Computed values

At the optB88-vdW level, ZnSnGePAs (space group P1) (+1% (001) biaxial strain) shows a DOS within ~0.2 eV of E_F of 0.035 states/eV per atom.